Calculated properties

- BiGaSeTe2 (space group R3m): optB88-vdW energy of formation -0.2 eV/atom
- SnGeSi2O8 (space group C2): MACE-MPA-0+D3(BJ) (machine-learned potential) energy of formation -2.3 eV/atom
- ScTaSe2Te2 (space group P-6m2): PBE+D3(BJ) energy of formation -0.7 eV/atom
- Al2B3N4P (space group Cm): DFT-LDA (remark: doubtful: it includes the strain energy of another functional's geometry) energy of formation -1.2 eV/atom
- InAlO3 (space group R3c): RPBE (remark: doubtful: it includes the strain energy of another functional's geometry) energy of formation -2.0 eV/atom
- ordered Ta0.5Nb0.5P (space group Imm2): DFT (PBEsol) energy of formation -1.1 eV/atom
- YScAl2O6 (space group P2_1/c): DFT (PBEsol) energy of formation -3.2 eV/atom
- kesterite Ag2ZnGeS4: PET-MAD-S 1.6 (machine-learned potential) energy of formation -0.5 eV/atom; vs experiment: Ag2ZnGeS4 (phase not stated): formation enthalpy = -449.2 kJ/mol (298 K)